Within GGA-PBEsol, HfTi<sub>5</sub>Mo<sub>2</sub>Ga<sub>4</sub> (C2/m) is found to have a speed of sound (longitudinal, polycrystalline) of 5.436 km s⁻¹, a S-wave velocity of the polycrystalline material of 2.842 km s⁻¹ and a Debye temperature from elastic constants of 378.0 K.